Simulation summary

At the GGA-PBE level, Pt substituting for Co in RuCo3Si4 (R3) (1 in 12) shows a net spin moment of the cell of 2.613 μB and a largest spin moment on one atom of 0.299 μB. At the GGA-PBEsol level, Co at the Ag position (CoAg) in KAgO (I4/mmm) (1 out of 12) shows a net spin moment of the cell of 2 μB and a largest spin moment on one atom of 1.604 μB. According to LDA, a neutral Zn vacancy (site 1 of 3) in MgZn3O4 (P3m1) (32-atom cell) (remark: doubtful: the moment doesn't fit the electron count, so bands are partly filled on this k-mesh) has a net spin moment of the cell of 1.776 μB and a largest spin moment on one atom of 0.364 μB. According to B3LYP, O at the P position (OP) (site 1 of 3) in GaAl5P3As3 (P3m1) (1 out of 9) (remark: doubtful) has a net spin moment of the cell of 0.500 μB and a largest spin moment on one atom of 0.075 μB. At the GGA-PBEsol level, Fe at the Pt position (FePt) in Cs2PtH6 (Fm-3m) (1 out of 4) shows a net spin moment of the cell of 2 μB and a largest spin moment on one atom of 2.045 μB. According to PBE+D3(BJ), a neutral missing Hf atom (VHf) (site 2 of 2) in ordered Hf0.75Zr0.25Se2 (C2/m) (24 atoms/cell) (remark: doubtful) has a net spin moment of the cell of 2.065 μB and a largest spin moment on one atom of 0.211 μB. At the GGA-PBEsol level, Zn on a lattice site (ZnNi) in face-centered cubic Ni (1 out of 27) (remark: doubtful) shows a net spin moment of the cell of 15.45 μB. At the optB86b-vdW+U level, I at the Se position (ISe) (next to 3 Bi) in MnBi2Se2Te2 (P1) (1 out of 8) (remark: doubtful) shows a net spin moment of the cell of 0.075 μB and a largest spin moment on one atom of 4.500 μB.